First-principles data

We ran r2SCAN on Hf3Si3N8 in C2 and found that its density ρ is 7.485 g/cc, its average nearest-neighbor distance ⟨dNN⟩ is 1.793 Å, its a-axis lattice constant is 9.278 Å, its lattice constant b is 7.334 Å, its c lattice constant is 6.596 Å and its ∠(a, c) of the conventional cell is 133.7 degrees.
We ran revPBE on ordered Sc0.5In0.5N in R-3m (remark: without LO-TO splitting) and found that its ω_max(Γ) is 555 cm-1.
When ordered W0.5Mo0.5 in Cmmm (+0.5% uniaxial strain along [001]) is calculated with LDA, the near-Fermi-level density of states (DOS, window half-width ≈ 0.2 eV) is 0.539 states/eV per atom and the Fermi-surface average of vF is 8.022 10⁵ m/s.
We ran LDA on ZrMoN2 in P3m1 (remark: doubtful: it includes the strain energy of another functional's geometry) and found that its formation energy is -1.22 eV per atom.
When CsPbI2Br in Pmmm (started as P21/m) is calculated with r2SCAN (remark: doubtful: it includes the strain energy of another functional's geometry), the energy relative to the Pmmm phase is 0.05 meV atom⁻¹.
When SnGe2O6 in C222 is calculated with PBE0, the computed energy gap is 5.14 eV.
When a two-dimensional structure of GaSb3SeTe5 is calculated with PBE (remark: doubtful), the E_vac − E_VBM is 4.83 eV.
When SmTe (samarium(II) telluride) in P63/mmc (started as wurtzite) is calculated with PBE (remark: doubtful: it includes the strain energy of another functional's geometry), the ΔE relative to the B1 phase is 165.4 meV atom⁻¹.
When Co3Ag in P-6m2 is calculated with EAM (force field), the Voigt–Reuss–Hill shear modulus is 51.38 GPa, the E_VRH is 138.8 GPa, the elastic tensor component C11 is 224.1 GPa, the elastic tensor component C12 is 133.2 GPa, the elastic tensor component C13 is 105.0 GPa and the elastic tensor component C33 is 257.5 GPa.
We ran revTPSS on BaSrZr2O6 in R3m and found that its electron effective mass m* is 0.49 m_e.
When TiGeSi in F222 is calculated with MS2, the near-Fermi-level density of states (DOS, window half-width ≈ 0.2 eV) is 0.346 states/eV per atom.
When a sheet of SnO is calculated with PBE, the E_vac − E_VBM is 5.39 eV.